DFT results

According to rev-vdW-DF2, the reaction MoO2Cl2* + Si* → MoO2Cl* + SiCl* on Si-terminated Mo3Si(110) precovered with 8.9 Si per nm² (1.35 nm² cell) (remark: the surface itself rearranges; the layer rearranges into a higher form than its reference, and a lower one may exist; a lower path, on which other bonds change too, may exist; further bonds break past the saddle) has a Mo-Cl distance in the transition state (breaking bond) of 2.57 Å, a Cl-Si distance in the transition state (forming bond) of 2.31 Å, a magnitude of the transition state's imaginary frequency (rigid slab) of 15 cm-1, a net Bader charge on the adsorbate in the transition state of -2.38 e and a zero-point correction to the forward barrier of -0.01 eV. According to rev-vdW-DF2, the reaction MoCp2Cl2* + BH2* → MoCp2Cl* + BH2Cl* on Mo(110) (remark: further bonds break past the saddle) has a Mo-Cl distance in the transition state (breaking bond) of 3.48 Å, a Cl-B distance in the transition state (forming bond) of 1.90 Å, a magnitude of the transition state's imaginary frequency (rigid slab) of 47 cm-1 and a zero-point correction to the forward barrier of 0.00 eV. According to rev-vdW-DF2, the reaction MoCl4* → MoCl3* + Cl* on Si-terminated tetragonal MoSi2(112) precovered with 5.6 I per nm² (1.24 nm² cell) (remark: the barrier may be too high, as the path starts above the reactants' lowest state; the saddle has no imaginary mode on a rigid slab; the surface itself rearranges; the layer rearranges into a higher form than its reference, and a lower one may exist; the search may have missed a lower arrangement of the layer) has a Mo-Cl distance in the transition state (breaking bond) of 2.68 Å, a net Bader charge on the adsorbate in the transition state of -1.62 e and a zero-point correction to the forward barrier of 0.00 eV.